DFT results

ScAl3N4 (Pm-3m) by PET-MAD-S 1.6 (machine-learned potential) → mean atomic volume 9.1 Å³ per atom
Sr2TiBiO6 (strontium titanium bismuth oxide) (P4/mmm) by GGA-PBEsol → E_form -2.47 eV/atom